First-principles data

formula & space group & case & method & remark & surface energy [J m-2] \\
\hline
CuY3SiS7 & P6_3 & (30-31) face & r2SCAN meta-GGA & - & 0.75 \\
Co3Nb2Ge & P6_3/mmc & (10-10) face, spin polarisation off & DFT (PBEsol) & - & 2.61 \\
Ga8PtHo2 & P4/mmm & (112) face & r2SCAN meta-GGA & - & 0.93 \\
Au4ZrSc & P4/mmm & (111) face & r2SCAN meta-GGA & - & 1.41 \\
NbTa2 & Fmmm & (113) face & r2SCAN meta-GGA & - & 2.44 \\
Ir6InY17O36 & P1 & (001) face & r2SCAN meta-GGA & - & 1.31 \\
BaNiO2 & Cmcm & (111) surface, no spin & r²SCAN+U & - & 1.13 \\
chalcopyrite CuGaTe2 & I-42d & (111) surface & r²SCAN+rVV10 & may be polar & 0.61 \\